Calculated properties

## Fe$_3$SnS$_2$ in P6$_3$/mmc, No. 194
rVV10 results
total magnetic moment per atom: 1.20 Bohr magnetons per atom